First-principles data

[r2SCAN+rVV10] a free-standing (100) film of 6 cation layers cut from polar orthorhombic (Pca21) HfO2, polar axis c, 1×2 cell, bare, doped with 2 Sc for Hf and 1 O vacancy per 51 Å² cell, dopants in the second cation layer (remark: not checked against measurements): Sc dopant solution energy vs. bixbyite Sc₂O₃ taken in and monoclinic HfO₂ expelled = 0.501 eV per Sc, doping-induced change in the vacuum level difference (dopant-side surface minus opposite surface) = -0.31 eV